DFT results

r²SCAN gives Mn2CuZn (space group P4mm) a density of 7.33 g/cm³, an energy above competing phases of 40 meV/atom, a cohesive energy of 3.03 eV/atom and a states at Fermi level of 0.25 per eV per atom.
r²SCAN gives Ca4RuO6 (space group R-3c) a volume of 12.7 Å³/atom.
HSE gives CrV2O5 (space group Cc) a calculated least direct gap of 2.23 eV and a density of 4.83 g/cm³.
r²SCAN+DMFT at 600 K, paramagnetic predicts that Li4TaV2Mo5N12 (space group P321) (double counting: following, bands: r2scan, kelvin: 600) has a paramagnet's gap by DMFT of 0.0 eV and a largest instantaneous local moment along one axis by DMFT of 1.65 μB.